Simulation summary

- Sr2Co2Si2C in C2/m: DFT (r2SCAN) plasma frequency 2.71 eV, rms Fermi velocity 3.39 ×10⁵ m/s, resistivity times mean free path 24.3 ×10⁻¹⁶ Ω m², lowest plasma frequency 1.73 eV, highest plasma frequency 3.66 eV, resistivity times mean free path along best axis 13.8 ×10⁻¹⁶ Ω m²
- Na3BiNp2Se6 in C2/m, No. 12: r2SCAN+rVV10 hole mass (along a) 4.0 m_e
- CaSc4Se5 in C2/m: DFT (r2SCAN) wavelength (dip in reflectance) 480 nm, reflectance (dip in reflectance) 6 %
- Sr3PtIn3Ge2 in P-62m: DFT (r2SCAN) absorption of a small sphere in water (400 to 700 nm) 16 μm²/μm³, absorption of a small sphere in water (700 to 1350 nm) 3.8 μm²/μm³
- PtZn2Al in P63/mmc, No. 194: DFT (r2SCAN) volume 15.4 Å³/atom
- PdPt4S8 in R-3m, No. 166: DFT (r2SCAN) states at Fermi level with spin-orbit coupling 0.13 per eV per atom
- Y3Mg3Ag2Au in P-62m, No. 189: DFT (r2SCAN) bulk modulus 66 GPa
- La2Bi2TeSe in P4mm, No. 99: hybrid DFT (HSE06) calculated band gap with spin-orbit coupling 0.00 eV
- YCu2In in Pmma, No. 51: DFT (r2SCAN) plasma frequency 3.75 eV, rms Fermi velocity 4.18 ×10⁵ m/s, resistivity times mean free path 16.0 ×10⁻¹⁶ Ω m², lowest plasma frequency 3.08 eV, highest plasma frequency 4.26 eV, resistivity times mean free path along best axis 12.1 ×10⁻¹⁶ Ω m²
- La5YMg2 in I4/mmm, No. 139: DFT (r2SCAN) reflectance (450 nm) 66 %, reflectance (550 nm) 66 %, reflectance (633 nm) 67 %, reflectance (650 nm) 67 %
- YMgPd4Al2 in R-3m, No. 166: DFT (r2SCAN) states at the Fermi level 0.41 per eV per atom
- VCuZnAl in P4mm, No. 99: DFT (r2SCAN) nearest neighbours (Cu–Al) 2.56 Å, nearest neighbours (Cu–Zn) 2.57 Å, nearest neighbours (V–V) 2.71 Å